Crystal	Space group	Case	Functional	Remark	Result
wurtzite GaN	-	O<sub>N</sub>–Cd<sub>Ga</sub> pair, charge 0, atom: N with 3 Ga at 1.89 to 1.90 Å and 1 Cd at 2.16 Å, 2.2 Å from the defect	HSE06 ΔSCF on r²SCAN geometries	such values missed their lab check	N 1s XPS chemical shift relative to the defect-free host -0.59 eV
Cr interstitial in hydrogenated amorphous silicon nitride (a-SiN:H, 20 at.% H)	-	charge 0, mean over cells' lowest sites	r²SCAN+rVV10 on r²SCAN geometries	not checked against measurements; the glass is a bond-switching model; the guest binds to a flaw of the glass in some cells	solution energy relative to bulk Cr 0.65 eV; solution energy (atomic Cr reference) -3.10 eV
(101) surface of α-cristobalite SiO<sub>2</sub> with 4.9 Q³ silanols/nm²	-	band of the antisymmetric C-H stretch of CH3 bonded to Si (6 modes per cell) at the reacting site before the step O-SiMe3* + Si2Cl6 → O-Si(SiCl3)Cl2* + SiMe3Cl (earlier: SiMe3(NMe2) binds at O-H and loses NMe2 as HNMe2; SiCl3 = trichlorosilyl), 1.6 nm² cell	r²SCAN+rVV10	such values missed their lab check in r2SCAN+rVV10	intensity-weighted mean harmonic frequency 3094 cm⁻¹; anharmonic frequency (Morse estimate) 2968 cm⁻¹; ν̃_harm with H replaced by ²H 2288 cm⁻¹
wurtzite AlN	-	Ta<sub>Al</sub> defect, charge 0, spin 1, about C3v symmetry, nucleus: N with 4 Al at 1.92 to 1.97 Å and 1 Ta at 2.65 Å, 2.65 Å from the atom with the most spin	HSE06	-	¹⁴N isotropic hyperfine coupling constant -0.72 MHz; nitrogen-14 anisotropic hyperfine parameter (A∥ − a)/2 -0.44 MHz; e²Qq/h (¹⁴N) 1.00 MHz; electric field gradient asymmetry parameter 0.00; spin-up minus spin-down electron count in the atom's Voronoi cell 0.039 electrons; integrated s spin density inside the atomic PAW sphere -0.001 electrons
the reaction MoI4(g) + 4/3 Si3H8(g) → MoSi2(s) + 2 SiI2(g) + 16/3 H2(g)	-	-	CCSD(T) with measured sublimation enthalpies and rev-vdW-DF2's formation energy of the solid	-	enthalpy change of the reaction at 298 K -1.97 eV
diamond cubic Si	Fd-3m, No. 227	Ni<sub>i</sub>–In<sub>Si</sub> pair, charge 0, spin 1/2, about Cs symmetry, nucleus: Si with 4 Si at 2.33 to 2.45 Å and 1 Ni at 2.37 Å, 2.37 Å from the atom with the most spin, mean of 2 alike	HSE06	the isotropic part lacks core polarization	²⁹Si isotropic hyperfine coupling constant 14.4 MHz; anisotropic ²⁹Si hyperfine constant b (A∥ = a + 2b) 1.41 MHz
theta-Al<sub>2</sub>O<sub>3</sub>	-	Si<sub>Al</sub>–Hf<sub>Al</sub> pair, in its lowest form at each charge	HSE06	not checked against measurements	ΔE^f (q = 0, hydrostatic, ΔV/V<sub>0</sub> = -1.5%) 252 meV; ΔE^f (q = 0, hydrostatic, ΔV/V<sub>0</sub> = +1.5%) -249 meV; strain-induced shift in formation energy under -2% in-plane biaxial strain on (001), charge state q = 0 240 meV; strain-induced shift in formation energy under +2% in-plane biaxial strain on (001), charge state q = 0 -180 meV; strain-induced shift in formation energy for charge state q = 0, uniaxial stress along [100], ε = -1% -43 meV; strain-induced shift in formation energy for charge state q = 0, uniaxial stress along [100], ε = +1% 47 meV
cubic Y<sub>2</sub>O<sub>3</sub>	Ia-3, No. 206	N<sub>O</sub>–N<sub>O</sub> pair, charge +4, C1 symmetry, atom: the other of the defect's two N, with 1 N and 4 Y as neighbours	r2SCAN	-	largest principal self-force constant with all other atoms frozen 120.6 eV/Å²; second-largest eigenvalue of the single-atom Hessian (all other atoms frozen) 7.63 eV/Å²; minimum principal value of the onsite force-constant tensor Φ<sub>ii</sub> (all other atoms clamped) 1.51 eV/Å²